With r2SCAN+rVV10, we obtain for P21/c Hf0.5Zr0.5O2 with 6.25% of the cations replaced by Sn (on a (001) polar-phase template at -2% epitaxial strain, in its own energetically favored orientation, one Hf15Zr15Sn2O64 quasirandom configuration) a mean BEC of Sn of 4.57 e, a mean BEC of Hf of 5.18 e, a mean BEC of Zr of 5.26 e and a mean BEC of O of -2.59 e.